Computed values

compound	space group	case	functional	remark	result
MnFePd2Ni4	Pmm2, no. 25	Cd_Pd (next to 2 Fe, 2 Mn, 6 Ni and 2 Pd), 1 in 8	GAM	-	electronic density of states near the Fermi level (within about 0.4 eV) 0.728 states/eV per atom; DOS spin polarization near E_F -55.07 %; net spin magnetic moment per cell 39.33 μB; highest spin moment of any atom 3.696 μB
monoclinic V6C5	C2/m, no. 12	-	r²SCAN	-	electronic density of states near the Fermi level (within about 0.4 eV) 0.464 states/eV per atom
NbRuCoAl	P4mm, no. 99	-	r²SCAN+rVV10	not the ground state	electronic density of states near the Fermi level (within about 0.4 eV) 0.457 states/eV per atom; DOS spin polarization near E_F 37.11 %; highest spin moment of any atom 1.709 μB
CaCoNiSi2	I-4m2, no. 119	-	HSE06	-	electronic density of states near the Fermi level (within about 0.4 eV) 0.440 states/eV per atom
CaZnGa3	I-4m2	neutral Ga vacancy (5-fold site), 25-atom cell	WC	-	electronic density of states near the Fermi level (within about 0.4 eV) 0.311 states/eV per atom
alpha-ThSi2-type lanthanum digermanide	I41/amd, no. 141	As_Ge, 1 in 20	r²SCAN	-	electronic density of states near the Fermi level (within about 0.4 eV) 0.435 states/eV per atom
Nb9Pd25Ge2	Cm, no. 8	close pair	r²SCAN	-	electronic density of states near the Fermi level (within about 0.4 eV) 0.559 states/eV per atom; defect pairing energy (negative when pairing is favourable) 1.058 eV
Zr4TiNbN6	P3m1, no. 156	-	mBEEF	-	electronic density of states near the Fermi level (within about 0.4 eV) 0.374 states/eV per atom
CaCuO2	P4/mmm	Bi substituting for Ca, 1 in 8	HSE06	-	electronic density of states near the Fermi level (within about 0.4 eV) 0.128 states/eV per atom
CsRbNbCl4Br2	I-4m2, no. 119	-	PBEsol	-	electronic density of states near the Fermi level (within about 0.4 eV) 0.785 states/eV per atom; G_Hill 6.85 GPa; Young's modulus E in the Hill approximation 17.42 GPa; highest zone-center phonon frequency of the computed cell 314.6 cm^-1; excess enthalpy over a mechanical mixture of I4/mmm Rb2NbCl4Br2 and I4/mmm Cs2NbCl4Br2 1.672 meV per atom; Poisson's ratio (Voigt–Reuss–Hill average) 0.272
SnGe4Si9	R3m, no. 160	neutral Ge_Si (site 8 of 9), 42-atom cell	r²SCAN	-	electronic density of states near the Fermi level (within about 0.4 eV) 0.066 states/eV per atom
Pt5Pd3	R-3m, no. 166	Ni_Pd, 1 in 12	r²SCAN	-	electronic density of states near the Fermi level (within about 0.4 eV) 1.350 states/eV per atom; DOS spin polarization near E_F -14.44 %; highest spin moment of any atom 1.292 μB
Mg9Si5	P63/m, no. 176	Ga_Si (site 2 of 3), 1 in 10	r²SCAN	-	electronic density of states near the Fermi level (within about 0.4 eV) 0.197 states/eV per atom
LaYAgCu	F-43m, no. 216	Ca_Y, 1 in 8	PBEsol	-	electronic density of states near the Fermi level (within about 0.4 eV) 0.896 states/eV per atom
EuGa2Al2	I4/mmm, no. 139	neutral V_Al, 25-atom cell	r²SCAN	-	electronic density of states near the Fermi level (within about 0.4 eV) 0.900 states/eV per atom; DOS spin polarization near E_F 73.57 %; net spin magnetic moment per cell 34.77 μB; highest spin moment of any atom 6.502 μB
La2Ni3Ga2	P21/m, no. 11	neutral Ni_Ga, 28-atom cell	r²SCAN	-	electronic density of states near the Fermi level (within about 0.4 eV) 0.666 states/eV per atom
Hf3ZrC2N2	R3m, no. 160	neutral V_Hf (site 3 of 3), 32-atom cell	TM	-	electronic density of states near the Fermi level (within about 0.4 eV) 0.172 states/eV per atom
BaAgZn2	R-3m, no. 166	neutral Zn_Ag, 32-atom cell	HSE06	-	electronic density of states near the Fermi level (within about 0.4 eV) 0.543 states/eV per atom
Ti2BN	Cmcm, no. 63	neutral B_N, 32-atom cell	PBEsol	-	electronic density of states near the Fermi level (within about 0.4 eV) 0.343 states/eV per atom
Ti5Ru2C3	R-3m, no. 166	neutral B_i, 40-atom cell	r²SCAN	-	electronic density of states near the Fermi level (within about 0.4 eV) 0.505 states/eV per atom
Pt2AgGa2	P4/mbm, no. 127	neutral V_Pt, 30-atom cell	PBEsol	-	electronic density of states near the Fermi level (within about 0.4 eV) 0.258 states/eV per atom
Rh3Zn	R-3m	Au substituting for Zn (site 2 of 2), 1 in 9	HSE06	-	electronic density of states near the Fermi level (within about 0.4 eV) 0.657 states/eV per atom
ZrNi2Si2	I4/mmm, no. 139	Li_Si, 1 in 10	PBEsol	-	electronic density of states near the Fermi level (within about 0.4 eV) 0.642 states/eV per atom
ScTi7Ni4	Cm	close pair	r²SCAN+rVV10	-	electronic density of states near the Fermi level (within about 0.4 eV) 1.121 states/eV per atom; defect pairing energy (negative when pairing is favourable) -0.270 eV